DFT results

At the DFT-r2SCAN level, an O atom (bonded to 1 In, 2 Ga and 1 Zn; 3.16 Å from the defect) at an O vacancy holding one H (charge +1; as H on metal; the missing O was bonded to 2 In and 1 Ga; nearest metals In at 2.0 Å, In at 2.4 Å, Ga at 2.4 Å, Ga at 3.2 Å and Zn at 3.5 Å) in amorphous In-Ga-Zn oxide (In:Ga:Zn = 3:1:2) (remark: not checked against measurements; a learned potential made the glass; without the cell's charged background, about 0.2 eV higher per unit of positive charge; with the core hole its sign may differ) shows an initial-state O 1s core-level binding energy shift relative to the O average in the defect-free film of 0.04 eV and an O 1s BE shift (initial state only, same atom, defective minus pristine) of 0.30 eV. According to DFT-r2SCAN, an O atom (neighbours Zn at 1.91 Å (which has 4 O), In at 2.05 Å (5 O), In at 2.07 Å (6 O), Zn at 2.44 Å (4 O); 2.58 Å from the defect) at an O vacancy holding two H (charge 0; as two H on metals; the missing O was bonded to 2 In, 1 Ga and 1 Zn; nearest metals Ga at 2.1 Å, In at 2.2 Å, Zn at 2.3 Å, In at 2.5 Å and Zn at 3.2 Å) in glassy InGaZnO₄ (remark: not checked against measurements; a learned potential made the glass; with the core hole its sign may differ) has an initial-state O 1s core-level binding energy shift relative to the O average in the defect-free film of -0.80 eV and an O 1s BE shift (initial state only, same atom, defective minus pristine) of -0.61 eV. At the DFT-r2SCAN level, an O atom (bonded to 1 In and 3 Zn; 3.78 Å from the defect) at an O vacancy holding one H (charge +1; as H on metal; the missing O was bonded to 4 Zn; nearest metals Zn at 2.0 Å, Zn at 2.1 Å, Zn at 2.2 Å, Zn at 2.6 Å and Zn at 3.6 Å) in amorphous In-Zn oxide (In:Zn = 1:5) (remark: not checked against measurements; a learned potential made the glass; includes a lasting rearrangement of the glass; without the cell's charged background, about 0.2 eV higher per unit of positive charge; with the core hole its sign may differ) shows an initial-state O 1s core-level binding energy shift relative to the O average in the defect-free film of 0.04 eV and an O 1s BE shift (initial state only, same atom, defective minus pristine) of 0.10 eV. According to DFT-r2SCAN, an O atom (bonded to 2 Ga and 2 Zn; 2.35 Å from the defect) at interstitial H (charge -1; as H on metal; nearest metals Ga at 1.7 Å, Ga at 1.8 Å, In at 2.7 Å, Zn at 3.0 Å and Ga at 3.3 Å) in amorphous 2:1:2 indium-gallium-zinc oxide (remark: not checked against measurements; a learned potential made the glass; usually not the lowest form at this charge; without the cell's charged background, about 0.2 eV higher per unit of positive charge; with the core hole its sign may differ) has an initial-state O 1s core-level binding energy shift relative to the O average in the defect-free film of -0.09 eV and an O 1s BE shift (initial state only, same atom, defective minus pristine) of -0.49 eV. At the DFT-r2SCAN level, an O atom (bonded to 1 In, 1 Ga and 1 Zn; 2.75 Å from the defect) at an O vacancy holding one H (charge -1; as H on metal; the missing O was bonded to 3 In and 1 Zn; nearest metals In at 1.9 Å, In at 2.2 Å, In at 2.2 Å, In at 2.4 Å and Zn at 2.9 Å) in amorphous 4:2:3 indium-gallium-zinc oxide (remark: not checked against measurements; a learned potential made the glass; it may ionize in a larger cell; metals trap two of the electrons, and in HSE06 such forms are almost never as stable as charge +1; without the cell's charged background, about 0.2 eV higher per unit of positive charge; with the core hole its sign may differ) shows an initial-state O 1s core-level binding energy shift relative to the O average in the defect-free film of 0.09 eV and an O 1s BE shift (initial state only, same atom, defective minus pristine) of 0.44 eV. At the DFT-r2SCAN level, an O atom (bonded to 2 In and 2 Ga; 3.82 Å from the defect) at an O vacancy (charge 0; the missing O was bonded to 3 In; nearest metals In at 1.8 Å, In at 2.2 Å, In at 2.3 Å, In at 2.8 Å and Ga at 3.8 Å) in amorphous In-Ga oxide (In:Ga = 3:1) (remark: not checked against measurements; a learned potential made the glass; with the core hole its sign may differ) shows an initial-state O 1s core-level binding energy shift relative to the O average in the defect-free film of 0.25 eV and an O 1s BE shift (initial state only, same atom, defective minus pristine) of -0.16 eV. According to DFT-r2SCAN, an O atom (bonded to 1 In, 1 Ga and 1 Zn; 1.74 Å from the defect) at interstitial H (charge +1; as a hydroxyl; nearest metals Ga at 2.3 Å, Zn at 2.5 Å, In at 2.6 Å, In at 2.9 Å and Ga at 2.9 Å) in amorphous In-Ga-Zn oxide (In:Ga:Zn = 1:3:6) (remark: not checked against measurements; a learned potential made the glass; without the cell's charged background, about 0.2 eV higher per unit of positive charge; with the core hole its sign may differ) has an initial-state O 1s core-level binding energy shift relative to the O average in the defect-free film of 0.24 eV and an O 1s BE shift (initial state only, same atom, defective minus pristine) of 0.54 eV. According to DFT-r2SCAN, an O atom (bonded to 2 In, 1 Ga and 1 Zn; 2.63 Å from the defect) at an O vacancy (charge +2; the missing O was bonded to 1 In, 1 Ga and 2 Zn; nearest metals Zn at 1.7 Å, In at 2.3 Å, Ga at 2.5 Å, Zn at 3.1 Å and Zn at 3.3 Å) in amorphous 1:1:2 indium-gallium-zinc oxide (remark: not checked against measurements; a learned potential made the glass; includes a lasting rearrangement of the glass; without the cell's charged background, about 0.2 eV higher per unit of positive charge; with the core hole its sign may differ) has an initial-state O 1s core-level binding energy shift relative to the O average in the defect-free film of 0.35 eV and an O 1s BE shift (initial state only, same atom, defective minus pristine) of 0.68 eV. According to DFT-r2SCAN, an O atom (bonded to 1 Ga and 2 Zn; 3.00 Å from the defect) at an O vacancy holding two H (charge +2; as one H on metal and a hydroxyl; the missing O was bonded to 3 Ga; nearest metals Ga at 1.6 Å, Ga at 2.0 Å, Ga at 2.3 Å, Zn at 3.1 Å and Ga at 3.2 Å) in amorphous Ga-Zn oxide (Ga:Zn = 2:1) (remark: not checked against measurements; a learned potential made the glass; without the cell's charged background, about 0.2 eV higher per unit of positive charge; with the core hole its sign may differ) has an initial-state O 1s core-level binding energy shift relative to the O average in the defect-free film of 0.33 eV and an O 1s BE shift (initial state only, same atom, defective minus pristine) of 0.25 eV. At the DFT-r2SCAN level, an O atom (bonded to 1 In, 1 Ga and 1 Zn; 2.94 Å from the defect) at an O vacancy holding one H (charge +1; as H on metal; the missing O was bonded to 1 Ga and 2 Zn; nearest metals Zn at 1.9 Å, Ga at 1.9 Å, Zn at 2.3 Å, Zn at 3.5 Å and In at 3.6 Å) in amorphous 1:1:4 indium-gallium-zinc oxide (remark: not checked against measurements; a learned potential made the glass; without the cell's charged background, about 0.2 eV higher per unit of positive charge; with the core hole its sign may differ) shows an initial-state O 1s core-level binding energy shift relative to the O average in the defect-free film of -0.20 eV and an O 1s BE shift (initial state only, same atom, defective minus pristine) of 0.18 eV. According to DFT-r2SCAN, an O atom (bonded to 1 In and 3 Zn; 3.08 Å from the defect) at an O vacancy holding one H (charge -1; as H on metal; the missing O was bonded to 2 In and 2 Zn; nearest metals Zn at 1.8 Å, In at 2.0 Å, Zn at 2.3 Å, In at 2.7 Å and In at 3.7 Å) in amorphous 5:1:6 indium-gallium-zinc oxide (remark: not checked against measurements; a learned potential made the glass; it may ionize in a larger cell; metals trap two of the electrons, and in HSE06 such forms are almost never as stable as charge +1; without the cell's charged background, about 0.2 eV higher per unit of positive charge; with the core hole its sign may differ) has an initial-state O 1s core-level binding energy shift relative to the O average in the defect-free film of 0.20 eV and an O 1s BE shift (initial state only, same atom, defective minus pristine) of -0.08 eV. According to DFT-r2SCAN, an O atom (bonded to 2 In and 1 Ga; 2.81 Å from the defect) at an O vacancy (charge 0; the missing O was bonded to 3 In and 1 Ga; nearest metals In at 1.7 Å, Ga at 1.7 Å, In at 2.6 Å, In at 2.8 Å and In at 3.5 Å) in amorphous 3:1:1 indium-gallium-zinc oxide (remark: not checked against measurements; a learned potential made the glass; with the core hole its sign may differ) has an initial-state O 1s core-level binding energy shift relative to the O average in the defect-free film of -0.10 eV and an O 1s BE shift (initial state only, same atom, defective minus pristine) of 0.00 eV. According to DFT-r2SCAN, an O atom (bonded to 1 In and 4 Zn; 2.79 Å from the defect) at an O vacancy holding two H (charge 0; as two H on metals; the missing O was bonded to 1 In and 3 Zn; nearest metals Zn at 1.9 Å, Zn at 2.1 Å, Zn at 2.2 Å, In at 2.3 Å and Zn at 3.0 Å) in amorphous In-Zn mixed oxide with a molar In-to-Zn ratio of 1:3 (remark: not checked against measurements; a learned potential made the glass; with the core hole its sign may differ) has an initial-state O 1s core-level binding energy shift relative to the O average in the defect-free film of -0.22 eV and an O 1s BE shift (initial state only, same atom, defective minus pristine) of -0.09 eV. At the DFT-r2SCAN level, an O atom (bonded to 2 In and 1 Zn; 3.93 Å from the defect) at interstitial H (charge -1; as a hydroxyl; nearest metals In at 2.6 Å, In at 2.6 Å, Ga at 2.6 Å, In at 3.0 Å and In at 3.1 Å) in amorphous In-Ga-Zn oxide (In:Ga:Zn = 2:1:1) (remark: not checked against measurements; a learned potential made the glass; it may ionize in a larger cell; metals trap two of the electrons, and in HSE06 such forms are almost never as stable as charge +1; includes a lasting rearrangement of the glass; without the cell's charged background, about 0.2 eV higher per unit of positive charge; with the core hole its sign may differ) shows an initial-state O 1s core-level binding energy shift relative to the O average in the defect-free film of -0.17 eV and an O 1s BE shift (initial state only, same atom, defective minus pristine) of -0.21 eV. At the DFT-r2SCAN level, an O atom (bonded to 1 Ga and 2 Zn; 3.55 Å from the defect) at interstitial H (charge +1; as a hydroxyl; nearest metals Zn at 2.4 Å, In at 2.6 Å, In at 2.6 Å, Ga at 2.9 Å and Ga at 3.0 Å) in amorphous 1:2:1 indium-gallium-zinc oxide (remark: not checked against measurements; a learned potential made the glass; without the cell's charged background, about 0.2 eV higher per unit of positive charge; with the core hole its sign may differ) shows an initial-state O 1s core-level binding energy shift relative to the O average in the defect-free film of -0.06 eV and an O 1s BE shift (initial state only, same atom, defective minus pristine) of 0.19 eV. According to DFT-r2SCAN, an O atom (bonded to 3 Ga; 2.60 Å from the defect) at an O vacancy holding one H (charge +1; as H on metal; the missing O was bonded to 3 Ga; nearest metals Ga at 1.7 Å, Ga at 2.0 Å, Ga at 2.0 Å, Ga at 2.9 Å and Ga at 3.1 Å) in glassy Ga₂O₃ (remark: not checked against measurements; a learned potential made the glass; without the cell's charged background, about 0.2 eV higher per unit of positive charge; with the core hole its sign may differ) has an initial-state O 1s core-level binding energy shift relative to the O average in the defect-free film of 0.52 eV and an O 1s BE shift (initial state only, same atom, defective minus pristine) of 0.47 eV.